{"compound": "Cs2Li2SnO4", "space_group": "P-1", "method": "DFT (r2SCAN)", "cell volume per atom [A^3/atom]": 18.1}
{"compound": "As1 Ba1 O4 Rb1", "space_group": "C2/m", "method": "hybrid DFT (HSE06)", "cell volume per atom [A^3/atom]": 17.5}